[rev-vdW-DF2] Ti(NH2)CpCl adsorbed on N/Ti-terminated TiN(100): shortest adsorbate-to-substrate Ti–N bond distance = 2.03 Å, shortest bond from adsorbate Ti to surface Ti = 2.93 Å, shortest adsorbate-to-substrate Cl–Ti bond distance = 2.53 Å, shortest adsorbate-to-substrate N–Ti bond distance = 2.13 Å, max. Ti-C bond length (adsorbate) = 2.41 Å, r_max(C–C), adsorbate-internal bonds = 1.44 Å